Relaxed structures from a DFT study of a Ga vacancy near the interface of SiO2 on GaN(1-100)

They can include metastable forms and reference structures, such as a clean host or a free molecule. Learned potentials proposed many of the starting structures, and made any amorphous part.

A periodic cell (Ga159H8N160O140Si70, charge +2, net moment 1 μB), relaxed in HSE06:
537
Lattice="12.7344 10.3688 0 -12.7344 10.3688 0 -0.7418 0.9081 25.2844" pbc="T T T"
N -1.859 4.695 0.409
N -1.855 15.064 0.444
Ga -1.853 2.721 0.575
Ga -1.815 7.934 0.65
Ga 1.382 8.041 0.604
N 10.837 9.882 0.646
N -11.281 10.034 0.608
N 1.452 10.027 0.619
Ga -1.839 13.093 0.611
N 4.558 15.201 0.633
Ga 1.382 18.409 0.602
Ga 1.388 2.786 0.691
N -5.039 4.608 0.694
N 1.383 4.74 0.691
N 4.545 4.834 0.677
Ga -5.013 8.021 0.699
Ga 7.724 8.009 0.706
N -1.89 9.887 0.66
Ga 1.392 13.158 0.701
N -5.052 14.976 0.749
N 1.383 15.11 0.684
Ga -1.814 18.298 0.656
Ga -8.196 8.054 0.804
Ga 4.538 8.051 0.821
N -8.125 10.013 0.84
N 4.607 10.001 0.845
Ga -8.158 13.246 0.825
Ga 4.576 13.245 0.806
N -5.051 9.99 0.924
N 7.679 9.977 0.913
Ga 7.71 13.062 0.927
Ga -5.019 13.062 0.974
Ga -0.28 5.419 1.447
Ga -0.231 0.229 1.484
Ga -3.418 5.361 1.526
Ga -0.223 10.599 1.505
Ga -0.264 15.789 1.479
N -0.246 2.179 1.559
Ga -6.58 5.424 1.646
Ga 2.937 5.477 1.625
N -3.403 7.31 1.625
N -0.193 7.368 1.592
N -0.233 12.546 1.594
Ga -3.411 15.729 1.558
Ga 2.957 15.848 1.598
N -3.405 17.675 1.636
N -0.195 17.741 1.594
Ga 6.137 5.421 1.696
N -6.588 7.371 1.693
N 2.903 7.411 1.698
N 6.143 7.36 1.712
Ga -9.762 10.648 1.693
Ga -3.396 10.579 1.728
Ga 2.974 10.645 1.699
Ga 9.332 10.576 1.714
N -3.342 12.523 1.745
N 9.384 12.52 1.713
N -9.77 12.604 1.705
N 2.97 12.592 1.699
N 2.908 17.792 1.681
Ga -6.603 10.64 1.847
Ga 6.134 10.636 1.841
N 6.098 12.572 1.836
N -6.644 12.584 1.872
N -0.277 4.769 3.33
Ga -0.269 2.807 3.386
N -3.42 4.771 3.403
Ga -0.221 7.987 3.419
N -0.205 9.948 3.394
Ga -0.23 13.183 3.427
N -3.411 15.144 3.442
N -0.24 15.147 3.363
N 2.96 15.172 3.442
Ga -0.21 18.373 3.422
N -0.22 20.34 3.372
Ga -3.392 2.819 3.502
Ga 2.94 2.847 3.514
N 2.917 4.805 3.513
Ga -9.801 8.033 3.504
Ga -6.591 8.007 3.525
Ga -3.399 7.97 3.458
Ga 2.926 8.018 3.509
Ga 6.163 8.005 3.528
Ga 9.347 7.969 3.464
N -3.39 9.928 3.535
N 9.337 9.925 3.522
N -9.776 10.003 3.513
N 2.958 9.963 3.514
Ga -3.369 13.189 3.533
Ga 2.957 13.214 3.513
N 6.132 15.17 3.493
N 6.138 9.945 3.621
N -6.603 9.966 3.628
Ga -6.603 13.232 3.639
Ga 6.131 13.219 3.605
N -6.654 15.187 3.595
Ga -1.833 5.408 4.32
Ga 1.344 15.797 4.341
N -1.803 2.172 4.396
N 1.318 2.217 4.368
Ga -4.989 5.425 4.382
Ga 1.259 5.357 4.378
N 1.354 7.312 4.432
N -8.205 7.398 4.431
N -4.983 7.373 4.421
N -1.788 7.356 4.383
N 4.53 7.399 4.446
N 7.758 7.37 4.434
Ga -11.404 10.618 4.366
Ga -1.775 10.582 4.384
Ga 1.352 10.595 4.382
Ga 7.763 10.601 4.45
Ga 10.946 10.585 4.371
N -1.781 12.539 4.422
N 1.35 12.549 4.397
N 7.757 12.556 4.446
Ga -4.981 15.801 4.41
Ga -1.798 15.785 4.352
Ga 4.534 15.817 4.401
N -1.784 17.736 4.393
N 1.349 17.752 4.415
Ga 4.456 5.49 4.452
Ga -8.207 10.641 4.471
Ga -4.971 10.602 4.455
Ga 4.531 10.6 4.468
N -8.224 12.635 4.513
N -4.973 12.565 4.463
N 4.526 12.553 4.47
Ga -1.836 2.82 6.212
Ga 1.272 2.914 6.168
N -4.986 4.79 6.226
N -1.83 4.775 6.171
Ga 1.344 7.938 6.226
Ga -1.782 7.989 6.219
N -1.77 9.943 6.228
N 1.403 9.884 6.235
N -11.38 9.98 6.205
N 10.944 9.965 6.219
Ga -1.79 13.19 6.242
Ga 1.364 13.203 6.223
N -1.799 15.148 6.208
N 1.364 15.158 6.196
N 4.553 15.167 6.24
Ga -1.77 18.378 6.232
Ga 1.368 18.387 6.247
Ga -8.193 8.033 6.266
Ga -4.981 8.021 6.254
Ga 4.624 7.98 6.271
Ga 7.798 8.027 6.258
N 4.541 9.914 6.294
N -8.203 10 6.284
N -4.981 9.98 6.283
N 7.76 9.968 6.276
Ga -8.248 13.241 6.329
Ga -4.971 13.203 6.278
Ga 4.547 13.214 6.275
Ga 7.75 13.204 6.264
N -4.994 15.16 6.253
N 4.349 4.995 6.538
Ga -0.191 5.347 7.034
N -0.246 2.204 7.133
Ga -3.392 5.425 7.141
N -3.365 7.377 7.149
Ga -9.818 10.623 7.144
N -9.869 12.62 7.1
Ga 2.95 15.81 7.138
Ga 6.158 15.806 7.149
Ga -0.216 20.977 7.145
N -0.17 7.31 7.189
N -6.589 7.394 7.164
N 6.2 7.396 7.199
Ga -6.592 10.631 7.16
Ga -3.364 10.603 7.158
Ga -0.192 10.582 7.157
Ga 2.96 10.599 7.169
Ga 6.156 10.607 7.167
Ga 9.363 10.611 7.158
N -0.207 12.537 7.155
N 2.949 12.544 7.15
N -6.61 12.621 7.165
N -3.383 12.563 7.188
N 6.152 12.559 7.163
N 9.338 12.563 7.178
Ga -6.495 15.847 7.237
Ga -3.361 15.793 7.167
Ga -0.213 15.796 7.151
N -3.354 17.743 7.166
N -0.196 17.751 7.207
N 2.951 17.766 7.2
N 3.138 7 7.291
N 3.375 5.602 7.4
N 3.121 4.994 8.662
N -0.175 4.793 8.906
Ga -9.759 13.229 8.893
Ga -0.223 2.835 8.956
N -3.369 4.791 8.979
Ga -6.585 8.032 9.001
Ga -3.356 8.02 8.979
Ga -0.17 8.011 9.04
Ga 6.197 8.055 9.035
N -0.189 9.948 8.982
N 2.978 9.912 8.976
N -9.773 10.001 8.973
N -6.583 9.995 8.978
N -3.368 9.974 8.987
N 6.165 9.984 8.991
N 9.365 9.98 8.989
Ga -6.541 13.223 9.006
Ga -3.372 13.204 9.028
Ga -0.207 13.197 8.981
Ga 2.968 13.209 8.97
Ga 6.169 13.214 8.991
Ga 9.345 13.21 9.012
N -6.5 15.176 9.026
N -3.353 15.156 9.004
N -0.203 15.156 8.989
N 2.965 15.166 8.967
N 6.179 15.168 8.986
Ga -3.335 18.395 8.996
N -0.191 20.357 8.983
Ga 3.009 7.987 9.125
Ga -0.164 18.398 9.057
Ga 2.963 18.409 9.052
N 1.402 2.237 9.815
Ga 1.371 5.506 9.809
N -4.961 7.369 9.848
N -8.181 12.608 9.831
N -1.788 2.212 9.921
Ga -4.957 5.414 9.929
Ga -1.789 5.417 9.907
Ga 4.678 5.495 9.899
N -1.76 7.366 9.929
N 7.799 7.37 9.878
Ga -11.341 10.603 9.924
Ga -8.181 10.615 9.895
Ga -4.981 10.629 9.873
Ga -1.774 10.608 9.906
Ga 1.395 10.565 9.93
Ga 4.566 10.595 9.913
Ga 7.759 10.643 9.883
Ga 10.957 10.617 9.907
N 1.385 12.529 9.857
N -1.784 12.567 9.94
N 4.569 12.551 9.864
N 7.749 12.594 9.948
Ga 1.384 15.832 9.907
Ga 4.567 15.82 9.871
N -8.177 7.407 9.969
N 4.611 7.412 10.012
N -4.98 12.588 9.954
Ga -4.9 15.79 9.974
Ga -1.773 15.787 9.959
N -1.759 17.744 9.956
N 1.421 7.41 10.058
N 1.414 17.781 10.073
Ga 1.397 2.884 11.611
N 1.423 4.849 11.602
N 4.572 4.808 11.649
Ga -4.947 8.039 11.638
Ga 1.389 13.242 11.636
Ga 7.801 8.052 11.665
N -11.335 9.952 11.741
N -8.189 9.98 11.708
N -4.997 9.986 11.665
N -1.766 9.953 11.714
N 4.548 9.972 11.731
N 7.738 9.994 11.676
N 10.962 9.966 11.719
Ga -8.171 13.218 11.659
Ga 4.564 13.223 11.666
N 1.375 15.206 11.711
N 4.575 15.18 11.67
Ga -1.779 2.857 11.759
N -4.928 4.788 11.787
N -1.798 4.805 11.756
Ga -8.148 8.038 11.838
Ga -1.758 8.008 11.76
N 1.407 9.933 11.75
Ga -5.001 13.207 11.825
Ga -1.774 13.222 11.782
Ga 7.726 13.217 11.814
N -4.923 15.15 11.814
N -1.811 15.171 11.807
Ga -1.756 18.384 11.782
Ga 4.606 8.051 11.89
Ga 1.435 8.027 12.037
Ga 1.427 18.395 12.014
N -9.775 12.604 12.494
N 2.961 12.604 12.515
N -0.143 2.162 12.579
Ga 3.002 5.43 12.623
N -6.472 7.343 12.593
N 6.276 7.339 12.618
N -3.393 7.426 12.628
Ga -3.39 10.582 12.586
Ga 9.345 10.598 12.595
N -3.378 12.515 12.638
N -0.148 12.516 12.609
N 9.357 12.532 12.628
Ga 2.999 15.792 12.649
Ga 6.162 15.755 12.647
Ga -0.18 5.38 12.679
Ga -9.761 10.623 12.707
Ga -6.584 10.552 12.657
Ga -0.186 10.55 12.688
Ga 2.975 10.632 12.723
Ga 6.154 10.564 12.673
N -6.635 12.519 12.713
N 6.105 12.522 12.718
Ga -6.563 15.757 12.658
N -3.392 17.802 12.658
Ga -0.187 20.927 12.683
Ga -3.367 5.448 12.797
Ga -0.193 15.745 12.755
Ga -3.365 15.821 12.831
N -0.216 7.321 12.88
N -0.223 17.704 12.908
N 3.12 7.371 13.1
N 3.115 17.753 13.09
H -3.346 12.78 13.623
H 9.394 12.808 13.609
O 2.869 4.453 14.104
Si -9.84 13.238 14.138
O 2.888 14.827 14.144
Si 0.054 2.782 14.212
O -0.124 4.366 14.177
Si -6.347 7.971 14.242
Si -3.498 8.18 14.24
O -6.624 9.541 14.171
O 6.101 9.539 14.18
O -0.196 9.598 14.244
O -3.553 9.771 14.176
O 9.174 9.788 14.185
H -9.832 10.287 14.189
H 2.894 10.273 14.198
Si 0.049 13.13 14.246
Si 2.902 13.244 14.159
O -0.181 14.707 14.245
O -6.774 14.784 14.164
O 6.002 14.784 14.169
Si 6.393 7.975 14.269
Si -6.981 13.212 14.326
Si 5.765 13.217 14.329
Si -3.497 18.565 14.264
O -0.207 19.998 14.254
Si -0.563 8.066 14.502
Si -0.564 18.463 14.518
O -3.231 5.04 14.568
O -3.28 15.427 14.601
O 1.514 2.301 14.753
O -8.467 12.731 14.798
O 1.521 12.674 14.777
O 4.28 12.734 14.806
O -7.511 7.083 14.923
O 5.23 7.079 14.941
Si 3.652 7.473 14.901
O -4.888 7.601 14.864
O 7.85 7.62 14.898
O -2.108 7.749 14.91
Si 3.65 17.864 14.884
O -2.108 18.144 14.939
O -1.083 1.983 15.024
O -1.068 12.288 15.046
O -6.076 12.543 15.443
O 6.661 12.521 15.437
O 0.181 7.376 15.743
O -9.02 8.927 15.676
O 3.695 8.908 15.682
O 2.876 6.427 15.843
O 2.86 16.832 15.829
O 0.177 17.774 15.762
Si -3.357 4.729 16.146
Si -3.385 15.084 16.169
O -4.81 4.125 16.46
O -4.854 14.527 16.508
Si -1.346 2.326 16.583
O -2.306 3.592 16.604
Si -1.38 12.656 16.587
O -2.378 13.889 16.562
Si -5.482 13.096 16.839
Si 7.288 13.075 16.815
O 8.267 11.852 17.116
O 0.066 2.715 17.245
O -3.156 5.902 17.234
O -4.508 11.876 17.163
Si -8.832 9.172 17.289
Si 3.896 9.161 17.292
O 0.004 13.096 17.273
O -3.111 16.228 17.268
Si 0.104 7.575 17.367
O -1.981 11.391 17.38
O 10.79 11.427 17.374
Si 0.101 17.961 17.386
Si 2.795 6.405 17.478
Si 2.793 16.792 17.463
O 0.406 9.148 17.575
O -9.947 10.292 17.638
O 2.79 10.287 17.644
O 0.391 19.537 17.597
O 1.25 6.573 17.917
O 1.255 16.962 17.924
O -9.096 7.713 17.952
O 3.631 7.704 17.96
O -7.453 9.644 18.014
O 5.283 9.629 18.002
O 6.344 13.346 18.077
O -6.454 13.354 18.084
O 3.424 15.471 18.134
O 3.426 5.094 18.167
O -1.252 7.273 18.161
Si 9.379 11.447 18.169
Si -3.377 11.467 18.196
O -1.246 17.645 18.194
Si -11.293 9.993 18.488
Si 1.438 9.98 18.48
Si -2.628 6.557 18.609
Si -2.611 16.908 18.639
Si 0.441 2.51 18.803
O 9.058 10.017 18.762
O -3.716 10.058 18.821
Si 0.437 12.87 18.811
O 1.643 3.476 19.131
O -3.789 7.546 19.126
O -11.91 11.343 19.07
O 0.803 11.325 19.051
O 1.67 13.812 19.085
O -3.791 17.885 19.137
O -3.282 12.633 19.313
O 9.418 12.59 19.314
Si 3.112 14.406 19.322
Si 3.101 4.035 19.36
O -8.587 13.19 19.414
O 4.181 13.212 19.372
Si -7.003 12.946 19.538
Si 5.758 12.945 19.518
Si -7.106 9.866 19.61
Si 5.632 9.86 19.596
O -0.793 2.944 19.725
O 1.846 9.004 19.677
O 1.851 19.382 19.679
Si -4.185 8.922 19.845
Si 8.564 8.917 19.818
O -6.688 11.405 19.845
O 6.04 11.4 19.829
O -0.752 13.307 19.792
O -2.315 5.623 19.919
O 6.952 9.005 20.027
O -2.305 15.983 19.956
O -5.798 8.997 20.052
Si -2.137 2.402 20.41
Si -2.121 12.773 20.434
O -8.421 9.585 20.533
O 4.318 9.57 20.52
O 6.403 13.788 20.748
O 3.117 4.699 20.822
Si -9.813 8.793 20.845
Si 2.92 8.792 20.843
O -6.353 13.801 20.759
O 3.11 15.07 20.786
O 3.326 17.624 20.934
O 3.314 7.253 20.958
O -1.849 11.29 20.974
O 10.908 11.303 20.971
O -4.577 5.345 21.152
O -3.317 9.107 21.218
O 9.427 9.124 21.189
O -4.577 15.699 21.184
O 5.47 16.182 21.232
Si -2.979 5.093 21.305
O 5.47 5.83 21.264
Si -2.977 15.45 21.338
O -2.646 3.513 21.458
O -2.64 13.871 21.49
Si 6.691 15.161 21.541
Si 3.872 16.26 21.524
Si 3.872 5.896 21.555
Si -6.051 15.163 21.567
O -0.685 8.994 21.788
Si -2.031 9.918 21.799
O -0.679 19.365 21.775
Si -2.021 20.293 21.782
O -10.678 9.168 22.147
O 2.054 9.182 22.142
O -2.407 5.768 22.702
O -2.41 16.123 22.735
Si 0.577 9.297 22.792
Si 0.577 19.664 22.789
O 3.472 5.785 23.136
O -12.431 10.878 23.128
O 0.295 10.877 23.137
O 3.475 16.154 23.105
O -6.042 15.052 23.195
O 6.713 15.054 23.168
O -2.227 10.419 23.32
O 10.509 10.412 23.305
O 8.192 11.024 23.84
O -7.317 11.079 23.908
O -4.535 11.055 23.852
O 5.406 11.053 23.905
O 2.611 11.25 23.87
O -10.112 11.265 23.86
O -4.476 6.627 23.965
O -4.483 16.967 24.009
Si -2.871 6.466 24.093
O -7.12 6.819 24.139
Si -2.874 16.823 24.125
Si -5.845 5.862 24.247
O 5.607 6.808 24.187
O 0.555 8.433 24.156
O 0.544 18.804 24.154
Si -2.998 11.404 24.296
Si 9.727 11.389 24.28
Si -11.646 11.658 24.266
Si 1.081 11.655 24.276
Si -5.857 16.214 24.289
O -2.666 2.583 24.36
O 0.788 2.852 24.378
Si 4.015 6.612 24.398
O -2.287 7.912 24.385
O -2.651 12.965 24.388
O 0.776 13.215 24.389
Si 4.023 16.984 24.364
O -2.303 18.276 24.39
O -9.275 8.091 24.532
H -5.717 8.743 24.469
H 7.006 8.72 24.478
Si 6.841 11.523 24.549
Si -8.714 11.675 24.514
Si 4.015 11.659 24.514
O 3.45 8.086 24.554
Si -5.887 11.546 24.564
O -8.67 13.267 24.573
O 4.06 13.251 24.56
O -5.807 13.116 24.695
O 6.924 13.095 24.659
H 0.696 5.985 25.011
H 0.671 16.348 25.001
